* (-111) face of bare monoclinic HfO2, ordered monolayer of the carboxylic acid C12H24O3 (R-COOH → RCOO* + H*, R = 11-hydroxyundecyl, H* on a surface anion), 2.29 molecules per square nanometre, with 1 in the computational cell: optB88-vdW on rev-vdW-DF2 geometries (remark: this kind of calculation missed its lab check; such changes were mostly too negative) change in work function after coating, taken as the vacuum-level step with band bending neglected -2.05 eV